First-principles data

DFT-PBEsol gives Zn5Cu4 (space group I4/mmm, #139) a cell volume per atom of 12.5 Å^3/atom.
DFT-PBEsol predicts that CaNb2O5 (space group Pmmn, #59) has a ρ_calc of 4.694 g/cc, a ⟨d_NN⟩ of 1.951 Å, a length of lattice vector a of 3.630 Å, a unit-cell parameter b of 12.17 Å, a unit-cell parameter c of 4.899 Å and a mean distance between the Nb site and its first-shell neighbors of 1.799 Å.
HSE06+D3(BJ) gives zirconium(IV) telluride (space group R-3m, #166) a calculated VBM–CBM gap of 0.00 eV.
DFT-r2SCAN gives double perovskite NaLa2TaO6 a minimum first-shell distance around Na of 2.326 Å and a first-shell Na bond distance (max.) of 2.368 Å.
HSE06+D3 gives AuC2N3 (space group Cmcm, #63) a cell volume per atom of 15.2 Å^3/atom.
OFR2 predicts that ScCuPtSn (space group F-43m) has a cell volume per atom of 16.8 Å^3/atom.
DFT-PBEsol gives CsKZn2P2 (space group P-3m1, #164) (remark: doubtful) a static dielectric constant κ of 12.7.
DFT-PBEsol gives VGeAs (space group I4mm, #107) an elastic stiffness coefficient c13 of 74.46 GPa, an elastic stiffness coefficient c33 of 247.6 GPa, an elastic stiffness coefficient c44 of 106.8 GPa, a Poisson's ratio ν_H in the Hill approximation of 0.199, a polycrystalline longitudinal sound velocity of 6.070 km s⁻¹ and an isotropic aggregate V_S of 3.720 km s⁻¹.
DFT-PBEsol gives Sr2CN2F2 (space group P-3m1, #164) (+0.5% uniaxial strain along [1-100]) a calculated minimum direct band gap of 3.757 eV.
DFT-PBEsol gives LiIrTe2 (space group P63/mmc, #194) a calculated minimum direct band gap of 0.542 eV.
PET-OMat-S (machine-learned potential) predicts that BaFe2PAs (space group I4mm, #107) (remark: without LO-TO splitting) has a maximum zone-center phonon frequency (no LO-TO splitting) of 396 cm⁻¹.
DFT-PBEsol gives Rb2SeF4Br2 (space group I4/mmm) a formation enthalpy of -1.89 eV/atom.
B3LYP predicts that Mg4ZnO5 (space group Immm, #71) has a calculated VBM–CBM gap of 5.59 eV.
PET-OMat-S (machine-learned potential) gives YScAl4 (space group F-43m, #216) a K_0 of 80 GPa.
v2-sregTM predicts that cubic potassium metatantalate (+2% uniaxial strain along [111]) has a calculated VBM–CBM gap of 2.23 eV. Experiment gives KTaO3 (Pm-3m) a band gap of 3.5 eV (n-type).
DFT (LDA) predicts that Ge2STe3 (space group Cm) has a calculated VBM–CBM gap of 0.00 eV.
DFT-PBEsol gives Nb2WAl3 (space group R-3m, #166) (remark: without LO-TO splitting) a maximum zone-center phonon frequency (no LO-TO splitting) of 554 cm⁻¹.
DFT-PBEsol gives LaAgO (space group P4/nmm, #129) a formation enthalpy of -1.98 eV/atom.
DFT-HSE06 predicts that Rb2NaInI4 (space group P2/m, #10) (+1.5% biaxial strain in the (100) plane) has a calculated VBM–CBM gap of 3.49 eV.
DFT-HSE06 gives InSiTe3 (space group P-31m, #162) a calculated VBM–CBM gap of 0.97 eV.
vdW-DF2 predicts that VAu5 (space group P2/m, #10) (+0.75% biaxial strain in the (001) plane) has an electronic density of states near the Fermi level (within about 0.4 eV) of 0.658 states/eV per atom and a maximum atom-resolved spin moment of 2.317 Bohr magnetons.
DFT-HSE06 gives Cu5In (space group C2/m) (+3% biaxial strain in the (001) plane) a calculated VBM–CBM gap of 0.00 eV.
DFT-PBEsol predicts that Co3NiV2Si6 (space group Fmm2, #42) has a K_0 of 195 GPa.
PBEsol+DMFT predicts that LaNiSn (space group P4/nmm, #129) has a largest paramagnetic-state d-shell local moment at long times of 0.030 Bohr magnetons, a maximum instantaneous local moment of a d shell of 0.992 Bohr magnetons and a QP mass enhancement of 1.096.